zinc-blende AlSb, using the GaSb cell parameters by GGA-PBE => m_h* (harmonic average over directions) 0.167 m₀; vs measured: unstrained AlSb (F-43m): hole mass = 0.4 m_e (mean value)
Cl1 I1 O1 in #148 by GGA-PBEsol => m_h* (harmonic average over directions) 1.154 m₀
Hf1 O8 Ti2 Zr1 in #6 by GGA-PBEsol => m_h* (harmonic average over directions) 4.151 m₀
H1 O1 Rb1 in #11, -0.75% isotropic strain within the (010) plane by LDA => m_h* (harmonic average over directions) 1.614 m₀, strain energy 0.427 meV/atom, mean in-plane normal stress in the tension-positive convention -0.430 GPa
Ge5 N8 Si1 in #82, +2.4% (001) biaxial strain, out-of-plane dimension fixed by GGA-PBEsol (remark: doubtful) => m_h* (harmonic average over directions) 1.477 m₀
Bi1 Ga1 O3 in #140 by GGA-PBE => m_h* (harmonic average over directions) 1.574 m₀
Mo1 O6 W1 in #11, +3% isotropic strain within the (001) plane by rev-vdW-DF2 => m_h* (harmonic average over directions) 1.918 m₀, mean in-plane normal stress in the tension-positive convention 7.298 GPa
beta-tridymite SiO2 in #194, -1.2% isotropic strain within the (0001) plane by GGA-PBEsol (remark: doubtful) => m_h* (harmonic average over directions) 1.422 m₀
Li3 O4 P1 in #62 by mBJ (remark: doubtful) => m_h* (harmonic average over directions) 5.334 m₀
Cl3 Cs1 Tl1 in #225, -1% axial strain in the [110] direction by GGA-PBEsol (remark: doubtful) => m_h* (harmonic average over directions) 0.573 m₀
Cd1 Mg1 O6 Sn2 in #31, +1.5% (001) biaxial strain, out-of-plane dimension fixed by GGA-PBEsol (remark: doubtful) => m_h* (harmonic average over directions) 1.723 m₀
O6 Pb2 Sn1 Ti1 in #38 by GGA-PBEsol (remark: doubtful) => m_h* (harmonic average over directions) 0.658 m₀
WMoSe4, sheet by PBE+SOC => m_h* (harmonic average over directions) 0.476 m₀
CsPbCl2Br perovskite in #123, -3% axial strain in the [100] direction by GGA-PBEsol => m_h* (harmonic average over directions) 0.150 m₀, strain energy 6.819 meV/atom, axial stress under uniaxial loading (tensile positive) -1.994 GPa
Hf1 Pt1 S4 in #10, +0.8% isotropic strain within the (001) plane by GLLB-SC => m_h* (harmonic average over directions) 0.577 m₀
Al1 O6 Pb2 Ta1 in #38 by r²SCAN+rVV10 => m_h* (harmonic average over directions) 0.494 m₀
C5 Si4 Sn1 in #82 by PBE+D3(BJ) => m_h* (harmonic average over directions) 0.481 m₀
In2BiSe4 in P4/nnc by GGA-PBEsol => m_h* (harmonic average over directions) 0.650 m₀
Ga4 N6 Sc1 Y1 in #8, +1.6% isotropic strain within the (100) plane by LDA => m_h* (harmonic average over directions) 1.335 m₀
Li2PbNb2O7 in I4/mmm by GGA-PBE => m_h* (harmonic average over directions) 1.097 m₀
B4 Ga1 P5 in #8, under +3.6% shear between [001] and [010] by GGA-PBE => m_h* (harmonic average over directions) 0.315 m₀, strain energy 5.881 meV/atom, tangential stress 3.946 GPa
Al1 O3 Sc1 in #155, ε = +2% along [0001], all other strain components zero by vdW-DF (remark: doubtful) => m_h* (harmonic average over directions) 1.797 m₀
Cd1 Ge2 Mg1 P4 in #82, +2.4% (001) biaxial strain, out-of-plane dimension fixed by GGA-PBEsol => m_h* (harmonic average over directions) 0.205 m₀, strain energy 11.70 meV/atom, mean in-plane normal stress in the tension-positive convention 3.467 GPa
Cd1 O12 Pb1 Sb4 in #162 by vdW-DF-C09 => m_h* (harmonic average over directions) 1.387 m₀
14H-SiC in P3m1, +1.6% biaxial strain in the (0001) plane by GFN1-xTB (tight binding) => m_h* (harmonic average over directions) 0.738 m₀, strain energy 8.621 meV/atom, mean in-plane normal stress in the tension-positive convention 7.450 GPa; vs measured: unstrained SiC (alpha, wurtzite, P63mc): hole mass = 1 m_e (300 K)
Mo2 S1 Se1 Te2 in #8 by rVV10 => m_h* (harmonic average over directions) 1.460 m₀
In1 N2 Sc1 in #123 by LDA (remark: doubtful) => m_h* (harmonic average over directions) 0.516 m₀
Sn1 Te2 Zn1 in #160 by rev-vdW-DF2 => m_h* (harmonic average over directions) 0.284 m₀
PtSe2, sheet, -1.2% uniaxial strain in its plane, at right angles to a shortest lattice vector by PW91 => m_h* (harmonic average over directions) 2.220 m₀
I2 S1 Sb2 Se1, two-dimensional (2D) nanosheet, both in-plane lattice constants changed by -3% by PBE+D3(BJ) (remark: doubtful) => m_h* (harmonic average over directions) 0.891 m₀
Mg2 O6 Si1 Sn1 in #146, +3% (0001) biaxial strain, out-of-plane dimension fixed by r²SCAN (remark: doubtful) => m_h* (harmonic average over directions) 2.563 m₀
Al1 Cu4 In3 O8 in #12, -1.5% isotropic strain within the (001) plane by vdW-DF-cx (remark: doubtful) => m_h* (harmonic average over directions) 3.541 m₀